Calculated properties

Tl4Al4P4Sb3As [P3m1, #156] by GGA-PBEsol (remark: doubtful: the cell and its end members may not have kept one structure) → energy of mixing from TlAlPAs and TlAlPSb in the P3m1 structure 5.678 meV/atom
Tl3Al3P3SbAs2 [P31m] by GGA-PBEsol → energy of mixing from TlAlPAs and TlAlPSb in the P3m1 structure -3.132 meV/atom